Simulation summary

Zr₂Ni₄Zn₃ (C2/m) was studied in r²SCAN, where its magnetic moment equals 0.0 μB/atom.
YAsTe₃ (P2₁/m) was studied in r2SCAN+rVV10, where its magnetic moment equals 0.0 μB/atom.